Computed values

- AgHg3 (#187): DFT-LDA magnetic moment 0.00 μB/atom
- HgNiMn2O6 (R3): r2SCAN+U magnetic moment 0.00 μB/atom
- Sr3Cd2O5 (#166): r2SCAN meta-GGA magnetic moment 0.00 μB/atom
- Li3B3Te2O12 (#230): r2SCAN meta-GGA magnetic moment 0.00 μB/atom
- Hg3SeS2 (#62): r2SCAN+rVV10 magnetic moment 0.00 μB/atom
- ZnPd3Se4 (P-43n): r2SCAN meta-GGA magnetic moment 0.00 μB/atom
- LiAl4O5(OH)3 (#11): r2SCAN meta-GGA magnetic moment 0.00 μB/atom
- LiTlSe (#156): r2SCAN+rVV10 magnetic moment 0.00 μB/atom
- CsYMnSe3 (#63): r2SCAN+rVV10 magnetic moment 0.00 μB/atom
- GeSiB2As4O13 (#1): r2SCAN0 magnetic moment 0.00 μB/atom
- TcGe2 (#139): DFT (PBEsol) magnetic moment 0.00 μB/atom
- Cr2Rh4Ga2Al5 (#166): r2SCAN meta-GGA magnetic moment 0.00 μB/atom
- KSc4B4O2N (#164): r2SCAN meta-GGA magnetic moment 0.00 μB/atom
- RbMoBr4 (P21/c): r2SCAN meta-GGA magnetic moment 0.00 μB/atom
- P4Se3 (#160): rev-vdW-DF2 magnetic moment 0.00 μB/atom
- BaCr2VO6 (Cmcm): r2SCAN+U magnetic moment 0.00 μB/atom
- BaTiO3 (#36): r2SCAN meta-GGA magnetic moment 0.00 μB/atom
- β-GaO(OH): r2SCAN meta-GGA magnetic moment 0.00 μB/atom
- TiAlSi (Cmcm): r2SCAN meta-GGA magnetic moment 0.00 μB/atom
- Ca6Ta7N14 (P-1): r2SCAN meta-GGA magnetic moment 0.00 μB/atom
- AgSbTe4 (#63): rev-vdW-DF2 magnetic moment 0.00 μB/atom
- NiGaAl2 (#62): r2SCAN meta-GGA magnetic moment 0.00 μB/atom
- LaIr2CdBi2 (#115): DFT (PBEsol) magnetic moment 0.00 μB/atom
- RhPt2 (#164): r2SCAN+D3 (remark: the magnetic order is undecided) magnetic moment 0.00 μB/atom
- OF2 (Aea2): r2SCAN meta-GGA magnetic moment 0.00 μB/atom
- BaLa2O4 (Pnma): r2SCAN meta-GGA magnetic moment 0.00 μB/atom
- K2HfReO6 (#225): vdW-DF-cx magnetic moment 0.00 μB/atom
- MnWO4 (P2/c): HSE06 hybrid DFT magnetic moment 0.00 μB/atom
- FeBe3AlB (#160): r2SCAN meta-GGA magnetic moment 0.00 μB/atom
- Ag3Sn2Ge3P6 (#217): r2SCAN meta-GGA magnetic moment 0.00 μB/atom
- CsCuHfSe3 (#63): HSEsol magnetic moment 0.00 μB/atom
- PuO3 (C2/c): r2SCAN meta-GGA magnetic moment 0.50 μB/atom